When the band of the symmetric C-H stretch of CH3 bonded to C (one mode per cell) at the reacting site after the step OH* + EtSH → SEt* + H2O on (-111) facet of monoclinic HfO2 hydroxylated to 2.3 terminal and 2.3 bridging OH sites per nm² (1.3 nm² supercell) is calculated with GGA-PBEsol (remark: such values missed their lab check in r2SCAN+rVV10; the product may have lower forms), the harmonic vibrational wavenumber ν̃ is 2936 cm⁻¹. We ran r²SCAN on interstitial C next to interstitial N in Si (charge -1, Cs symmetry, local vibrational mode: the 6th highest of 6, mostly of atoms other than the defect's N and C) and found that its ω_harm is 537 cm⁻¹. We ran r²SCAN on B substituting for Mg next to F substituting for O in MgO (charge +1, Cs symmetry, local vibrational mode: the highest of 3, mainly a stretch of O-B) (remark: its lab check passed, but had no case like this) and found that its ω_harm is 805 cm⁻¹, its harmonic vibrational frequency with the defect's ¹¹B replaced by ¹⁰B is 832 cm⁻¹ and its harmonic frequency ω with an O atom 1.52 Å away from the defect's B labeled as ¹⁸O instead of ¹⁶O is 798 cm⁻¹. We ran GGA-PBEsol on the band of the antisymmetric Si-H stretch of SiH2 bonded to I and O (one mode per cell) at the reacting site before the step O-SiH2I* + H2O → O-SiH2(OH)* + HI (earlier: SiH2I2 binds at O-H and loses I as HI) on (101)-oriented alpha-cristobalite SiO2 with 4.9 Q3 Si-OH surface sites per nm² (1.6 nm² supercell) (remark: such values missed their lab check in r2SCAN+rVV10) and found that its harmonic vibrational wavenumber ν̃ is 2203 cm⁻¹. When interstitial H next to interstitial H in 2H-WSe2 (2H polytype, at the measured lattice, charge 0, Ci but nearly C2h symmetry, local vibrational mode: the 3rd highest of 5, mainly a rattling of the whole H2 molecule) is calculated with r²SCAN, the ω_harm is 635 cm⁻¹ and the ω_harm (H → D at both defect H sites) is 456 cm⁻¹. When B on Si's site next to F on C's site in 4H-SiC (space group P63mc) (4H polytype, charge 0, Cs symmetry, local vibrational mode: the highest of 2, mostly of atoms other than the defect's B and F, in a phonon gap) is calculated with r²SCAN (remark: its lab check passed, but had no case like this), the ω_harm is 719 cm⁻¹, the harmonic vibrational frequency with the defect's ¹¹B replaced by ¹⁰B is 720 cm⁻¹ and the ω_harm (one ¹²C → ¹³C, 1.66 Å from defect B) is 705 cm⁻¹. When N substituting for S in 2H-MoS2 (2H polytype, at the measured lattice, charge 0, C3v symmetry, local vibrational mode: the 2nd highest of 3, 2-fold degenerate) is calculated with HSE, the ω_harm is 563 cm⁻¹. When the band of the antisymmetric Ge-H stretch of GeH3 bonded to Ge (2 modes per cell) at the reacting site before the step GeH3* → GeH* + H2(g) (at two bonded surface atoms (Ge-GeH3 and Ge-H)) on otherwise hydrogen-terminated Ge(110) surface (1.4 nm² supercell) is calculated with r2SCAN+rVV10, the intensity-weighted average harmonic wavenumber is 2148 cm⁻¹, the anharmonic wavenumber ν̃_anh (Morse approximation) is 2070 cm⁻¹ and the harmonic vibrational frequency upon H-to-D isotopic substitution is 1531 cm⁻¹.